DFT results

compound  space group  method  e-ph coupling parameter for 0.05 excess electrons per atom using the r²SCAN functional  logarithmic moment ω_log of the r2SCAN Eliashberg spectral function at a doping level of 0.05 e⁻/atom [meV]  superconducting Tc from an anisotropic r2SCAN calculation with 0.05 extra electrons/atom [K]  SC transition temperature (r2SCAN, electron-doped, 0.05 e⁻/atom) [K]
potassium indium oxide (KInO)  C2/m  r2SCAN  0.24  15.9  0.0  0.0